We ran PBEsol on Sc5Mg2Hf2Ga4B16 (space group R-3m, #166) and found that its average surface energy γ_avg of the Wulff particle is 1.45 J/m^2, its surface area fraction of the dominant form on the equilibrium crystal shape is 63 %, its equilibrium morphology flatness is 3.29, its crystal elongation from the Wulff construction is 1 and its formation energy at a particle size of 5 nm is -0.542 eV/atom. We ran r2SCAN on GaTiO3F (space group P4/m) and found that its computed E_g (direct) is 3.58 eV. When MgV2Si21O48 (space group C2) is calculated with r2SCAN+rVV10, the ρ_calc is 2.71 g/cm^3, the E_compound − E_competing phases is 36 meV atom⁻¹ and the atomisation energy per atom is 6.44 eV/atom. We ran r2SCAN on Ta14AuS2 (space group I4/mmm) and found that its atomic volume is 18 Å³ per atom. When PdSiSe3(110) (space group P4/m, #83) (slab: large) is calculated with learned potential, on a structure that it relaxed and DFT didn't, the adsorption energy of CO predicted by a machine-learned interatomic potential on its own optimized structure, with no DFT optimization is -0.21 eV. We ran band alignment (HSE06, as a correction to r2SCAN+rVV10) on AsP3S6(010) (space group Pc, #7) (against: water) and found that its CBM energy above the H⁺/H₂ level at pH 7 (HSE06) is 0.66 eV, its HSE06 driving force for water oxidation at pH 7 is 1.04 eV and its limiting overpotential available for splitting neutral water on the most stable crystal face at the HSE06 level is 0.66 eV. We ran PBEsol on the (21-30) surface of AuMoN2 (space group P63/mmc) and found that its work function is 5.1 eV. We ran r2SCAN on intermetallic SrNi7Al8 (space group P6_3/mmc, #194) and found that its formation energy per atom is -0.6 eV/atom.